Simulation summary

compound	space group	system	method	remark	result	observed
B2 MnPd	Pm-3m	-	DFT (PBEsol)	not the ground state	average DOS within approximately ±0.2 eV of the Fermi level 0.573 states/eV per atom; spin polarisation of the electronic states near the Fermi level -53.85 %; largest atomic spin magnetic moment 3.872 μB	MnPd (P4/mmm): ordered moment 4.4 μB (for Mn, neutron diffraction)
barium monosilicide	-	(001)-oriented film, approx. thickness 10 Å, La instead of the outermost Ba	DFT (PBE)	doubtful	average DOS within approximately ±0.2 eV of the Fermi level 0.279 states/eV per atom	-
Co2Pd	P-3m1	-	r2SCAN meta-GGA	-	average DOS within approximately ±0.2 eV of the Fermi level 0.828 states/eV per atom; average Fermi velocity 3.804 10⁵ m/s; spin polarisation of the electronic states near the Fermi level -65.41 %; largest atomic spin magnetic moment 1.986 μB	-
WC-type niobium nitride(11-20) slab	-	5.9-Å-thick slab	PW91	-	average DOS within approximately ±0.2 eV of the Fermi level 0.604 states/eV per atom	-